Simulation summary

optB88-vdW//r2SCAN+rVV10 gives the reaction SiCl4 → SiCl3* + Cl* (opening one of the surface's Si-Si bonds) on Si(100)-(2×1):H with one H per dimer atom (surface cell area 1.18 nm²) (remark: r2SCAN+rVV10 missed its lab check on barriers; other bonds change too) an activation barrier (from the adsorbed state) of 2.00 eV and a transition-state energy (relative to the separated reactants) of 1.57 eV. rev-vdW-DF2//r2SCAN+rVV10 gives the etch step (*O)2SiF2 + H(g) → (*O)SiHF2 + *O• (H• breaking the Si-O back bond, from the Si side; once the site has reacted with 1 HF) on α-cristobalite SiO$_2$(101) slab with a surface concentration of 4.9 F atoms per nm² (1.63 nm² supercell) (remark: r2SCAN+rVV10 missed its lab check on barriers; semilocal DFT tends to lower or remove radicals' barriers) an activation barrier (from the adsorbed state) of 1.89 eV, a transition-state energy (relative to the separated reactants) of 1.82 eV, a reverse barrier (from an intermediate) of 0.31 eV and an overall barrier (largest rise from any state to a later one) of 1.89 eV. HSE06-D3(BJ)//r2SCAN+rVV10 predicts that the reaction Br* + H* → HBr(g) (recombinative desorption) at neighbouring atoms of two dimers in one row (Si-Br and Ge-H) on otherwise H-covered Si(001)-2×1 (2.36 nm² cell) (remark: r2SCAN+rVV10 missed its lab check on barriers; no saddle was found) has an activation barrier of 3.00 eV. HSE06-D3(BJ)//r2SCAN+rVV10 gives the reaction Ge2H6 → Ge2H5* + H* (with the H going to the surface's N, opening one of the surface's Si-N bonds) on NH$_2$/NH-terminated amorphous Si$_3$N$_4$ (4.3 NH$_2$/nm², 4.3 NH/nm²) (surface cell area 1.16 nm²) (remark: r2SCAN+rVV10 missed its lab check on barriers; its edge-sharing tetrahedra may be unusually reactive; one patch of a glass that a learned potential made; the slab has a lower form) an activation barrier (from the adsorbed state) of 0.82 eV and a transition-state energy (relative to the separated reactants) of 0.16 eV.